Calculated properties

## monoclinic InGaZnO$_4$ (IGZO) (space group P2/m, #10), Hf-vacancy pair ($\mathrm{Hf_{In}}$–$\mathrm{v_{O}}$), ordered cations, In-site coordination 6 O (2.19 Å mean) and O-site coordination 3 In + 1 Zn (2.12 Å mean), magnetic moment 1 μB at charge +2 and 0 μB at charge +1, metastable structure in charge state +2
DFT (r2SCAN) results
remark: one charge is never the lowest (negative U); the pair isn't bound at some charges; this method missed its lab check
charge-state transition level (+2/+1) referenced to the VBM: 1.22 eV
charge-state transition level (+2/+1) under the CBM: 0.57 eV

## aqueous cleavage of the Ge-Ge bond of GeH2(GeH3)-GeH3 (a cluster model of germanium) by water (helped by F⁻), reactants plus 3 explicit H2O, etchant conc. 1 M, direct non-adduct route
PBE0-D3(BJ)/SMD//B3LYP-D4 results
remark: this method missed its lab check
Gibbs free energy of the reactant complex relative to the separated reactants at 25 °C: 25.2 kJ/mol
relative free energy of the post-cleavage intermediate carrying a new group on its center (25 °C, sum of isolated reactants set to zero): 141.7 kJ/mol
G$_{rel}$ of the 2nd TS (2 H transfers, T = 25 °C, zero at isolated reactants): 149.2 kJ/mol
product-complex free energy at 25 °C, referenced to the free reactants: 59.7 kJ/mol

## a rearranged form of amorphous SiO2 with free OH, after adsorbing 4.1 HCl per nm², 1.45 nm² cell
r2SCAN+rVV10 results
remark: a rebuilt layer, which a real surface needn't reach; from a provisional projection; one patch of a glass that a learned potential made
bond-averaged H-O ICOHP for added H atoms with O coordination number 1: -9.20 eV
ICOBI-derived mean bond order of H–O bonds formed by added H having 1 O in the first coordination shell: 0.76

## m-HfO$_2$ ($\bar{1}$11) slab in vacuum (P21/c, 5 cation layers), ε$_∥$ = +3% (biaxial), no surface passivation
one-shot HSE06 on r2SCAN+rVV10 orbitals and geometries results
remark: this method missed its lab check; the k-mesh can miss a band edge
IP (bulk VBM, average of both sides): 7.83 eV

## a-InGaZnO (In:Ga:Zn = 1:3:2), Ga atom (with a share of the trapped electrons; neighbours O at 1.88, 1.89 and 1.90 Å; nearest metal Ga at 2.48 Å; 1.66 Å from the defect) at an O vacancy holding one H (charge -1; as H on metal; the missing O was bonded to 1 In and 2 Ga; nearest metals Ga at 1.5 Å, Ga at 1.7 Å, In at 2.7 Å, Zn at 3.1 Å and In at 3.5 Å)
HSE06 on r2SCAN geometries results
remark: such values missed their lab check; a learned potential made the glass; metals trap two of the electrons, and in HSE06 such forms are almost never as stable as charge +1
⁷¹Ga QCC (C_Q): -20.7 MHz
EFG asymmetry parameter η: 0.27

## the reaction MoO2(C2H4)F* → MoO2F* + C2H4* on Mo(110)
optB88-vdW//rev-vdW-DF2 results
remark: this method puts whole depositions too far uphill
reaction energy for separately adsorbed reactants and products: -0.22 eV

## ZnO (zinc(II) oxide), C dopant on an O site ($\mathrm{C_{O}}$), charge +1, spin 3/2, about C3v symmetry, nucleus: Zn with 4 O at 1.96 to 1.99 Å, 3.81 Å from the atom with the most spin, mean of 6 alike
hybrid DFT (HSE06) results
remark: this charge is never the stable one; the isotropic part lacks core polarization
isotropic hyperfine coupling constant of ⁶⁷Zn: -0.78 MHz
⁶⁷Zn anisotropic hyperfine constant b (A∥ = a + 2b): 0.06 MHz

## the hcp Ru(0001) / 12.3 H atoms per nm² / hcp Ru(0001) junction, listed from the bottom up, close-packed rows parallel
r2SCAN + Landauer transport results
remark: this method missed its lab check on sharp joins of pure metals; an idealized interface
RA: 0.112 fΩ m²
average electron reflection coefficient: 16.0 %
ballistic Landauer conductance per unit area: 1.426 ×10¹⁵ S/m²

## mixed H/Br-terminated Si(110), made from the one-H-per-top-Si-atom surface by replacing 2.4 H per nm² with Br, 1.25 nm² slab cell
rev-vdW-DF2//r2SCAN+rVV10 results
remark: r2SCAN+rVV10 missed its lab check on level shifts
modification-induced vacuum level shift, measured against the potential deep inside the slab: 0.44 eV

## Bi_4 cluster on the clean α-Al$_2$O$_3$(0001) surface, minimum-energy configuration found, non-reacted with the surface
rev-vdW-DF2 results
remark: the same calculation in r2SCAN+rVV10 missed its lab check
average adatom–adatom binding energy per atom of the cluster, isolated-adatom reference (positive = attractive): 1.42 eV
detachment energy of one atom to an isolated adatom: 2.00 eV
E$_b$/n relative to isolated gas-phase atoms (positive = bound): 2.53 eV
energy to split into supported clusters of 2 and 2 atoms: 1.77 eV

## hcp cobalt, substitutional Y impurity ($\mathrm{Y_{Co}}$)
DFT-PBEsol results
remark: the same calculation in RPBE missed its lab check
algebraically smallest eigenvalue of P$_{ij}$, the elastic dipole tensor (positive if the crystal expands): 17.7 eV
intermediate eigenvalue of the elastic dipole tensor (positive for lattice expansion): 17.7 eV
highest principal component of the elastic dipole tensor, P$_{max}$ (positive for expansion of the host): 20.8 eV

## zircon-type hafnium orthosilicate, La dopant on a Si site ($\mathrm{La_{Si}}$)
DD-RSH-CAM results
distance between La and its nearest neighbor O in the +3 charge state: 2.04 angstrom
off-center displacement of La (charge state +3): 1.25 angstrom
distance between La and its nearest neighbor O in the +2 charge state: 2.12 angstrom
off-center displacement of La (charge state +2): 0.70 angstrom
distance between La and its nearest neighbor O in the +1 charge state: 2.12 angstrom
off-center displacement of La (charge state +1): 0.70 angstrom